r2SCAN predicts that an In atom (bonded to 5 O; 3.78 Å from the defect) at an O vacancy (charge 0; the missing O was bonded to 2 Ga and 1 Zn; nearest metals Ga at 1.4 Å, Zn at 1.4 Å, Ga at 2.1 Å, Zn at 3.5 Å and Zn at 3.6 Å) in amorphous InGaZnO4 (cooled at 3 K/ps) (remark: not checked against measurements; a learned potential made the glass; with the core hole its sign may differ) has an In 1s BE shift (initial state only) vs. mean In BE of the defect-free film of -0.14 eV and an In 1s binding energy shift in the initial-state approximation, relative to the same atom without the defect of -0.02 eV.